Formula & Method & Valence band offset ΔE$_{v}$ (positive if lower in the substrate) [eV] & Conduction band offset ΔE$_{c}$ (positive if lower in the substrate) [eV] \\
\hline
CaZnF$_{4}$(001) (I4$_{1}$/a) on top of ZrO$_{2}$(110) (Fm-3m) & r2SCAN+rVV10 with HSE06 band edges & -3.15 & -0.324 \\
CaMg$_{2}$N$_{2}$(0001) (P-3m1) on top of NaBr(100) (Fm-3m) & r2SCAN+rVV10 with HSE06 band edges & 3.46 & 1.43 \\